DFT results

Crystal	Symmetry	Theory	Mean Bader charge (Yb) [e]	Mean Bader charge (Ag) [e]	Mean Bader charge (Au) [e]	Mean Bader charge (Si) [e]
YbAgAuSi2	I-4m2	r2SCAN	1.49	-0.29	-0.96	-0.12